{"formula": "Mg-doped Σ5 (310)[001] symmetric tilt grain boundary in bcc Mo", "case": "1.27 solute atoms per nm²", "xc": "DFT-PBEsol", "remark": "the same calculation in r2SCAN missed its lab check", "segregation energy at the most favorable segregation site, referenced to the lowest-energy bulk Mo site (negative means segregation is favorable) [eV]": -0.19}